DFT results

ωB97M-V/SMD//B3LYP-D4 predicts that the first intermediate in the aqueous cleavage of the Si-Si bond of Si(SiH3)(OH)2-SiH3 (a cluster model of silicon) by OH⁻ with N(CH3)4⁺ (3 further explicit waters, etchant at 1 mol/L, its parts already together, associative path; at this point: adduct) has a WBI(Si–Si_leaving) of 0.89, an intrinsic atomic orbital (IAO) charge on the Si center of 1.12 e and a partial charge on the leaving silicon from intrinsic atomic orbital analysis of 0.27 e.